First-principles data

LiVC$_{2}$O$_{6}$ (R32) was studied in PBE, where its volume equals 10 Å³ per atom. Cu (copper) (Fm$\bar{3}$m) (+1.5% isotropic strain within the (110) plane) was studied in PBEsol, where its density of states within about 0.2 eV of the Fermi level equals 0.313 states/eV per atom and its mean Fermi velocity equals 10.64 10⁵ m/s. A freestanding sheet of GeS (germanium monosulfide) (biaxial in-plane strain ε = +2%) was studied in PBE, where its electron affinity equals 3.3 eV. Within PBEsol, YSc$_{2}$InN$_{4}$ (I$\bar{4}$m2) is found to have a volume of 12 Å³ per atom. Within PET-OMAD-S (machine-learned potential), AsCuS$_{2}$ (P3m1) is found to have a shear modulus (Hill average) of 27.26 GPa, a Young's modulus (Hill average) of 74.29 GPa, an elastic constant C11 of 126.2 GPa, an elastic constant C12 of 69.40 GPa, an elastic constant C13 of 67.48 GPa and an elastic constant C33 of 151.4 GPa. GeO (P4/nmm) was studied in rev-vdW-DF2, where its volume equals 14 Å³ per atom. Within PBEsol, Mn3GaN (P4/mmm) (+3% biaxial strain in the (001) plane) (remark: not the ground state) is found to have a lattice constant a of 3.858 Å and a longest distance from Ga to its first shell of neighbours of 2.728 Å. Bi$_{2}$RuFeO$_{6}$ (R3) was studied in vdW-DF-cx (remark: doubtful: it includes the strain energy of another functional's geometry), where its formation energy equals -1.2 eV per atom. Within PBEsol, TaNbC (P3m1) (ordering with P3m1 symmetry, 10% of pairs unlike) is found to have a calculated band gap of 0.0 eV. ordered Zr$_{0.5}$Hf$_{0.5}$O$_{2}$ (P$\bar{4}$m2) (P = 12 GPa) was studied in PBE, where its lowest optical phonon at the zone centre (negative if imaginary) equals 124.3 cm⁻¹. ordered Sn$_{0.5}$Si$_{0.5}$O$_{2}$ (P2) (+3% [100] uniaxial strain) was studied in PBEsol, where its energy relative to the unstrained cell equals 2.600 meV/atom and its uniaxial stress, positive in tension equals 2.054 GPa. Within PBEsol, In$_{2}$AlAsSb$_{2}$ (P3m1) (+2% isotropic strain within the (0001) plane) (remark: without LO-TO splitting) is found to have a highest zone-center phonon frequency of 306 cm⁻¹.